First-principles data

[r2SCAN] monoclinic PrAu9Zn3 [No. 12]: incompressibility = 122 GPa